Simulation summary

A neutral Ga vacancy defect (Va$_\text{Ga}$) in V$_{6}$IrGa (Pm$\bar{3}$) (supercell size: 32 atoms) was studied in r2SCAN meta-GGA, where its N(E) within ~0.4 eV of E$_{F}$ equals 0.934 states/eV per atom.

Within vdW-DF-C09, Sn$_{4}$Cd$_{3}$HgS$_{8}$ (P$\bar{3}$m1) is found to have a N(E) within ~0.4 eV of E$_{F}$ of 0.220 states/eV per atom.

Within DFT (PBEsol), Zn on the Ga site (Zn$_\text{Ga}$) in Cr$_{6}$GaGe (Pm$\bar{3}$) (substitution level 1/4) is found to have a N(E) within ~0.4 eV of E$_{F}$ of 0.702 states/eV per atom.

A neutral Se-on-Ni antisite defect (Se$_\text{Ni}$) (4-fold site) in AgNi$_{5}$Se$_{8}$ (I$\bar{4}$m2) (supercell size: 28 atoms) was studied in r2SCAN meta-GGA, where its N(E) within ~0.4 eV of E$_{F}$ equals 0.558 states/eV per atom.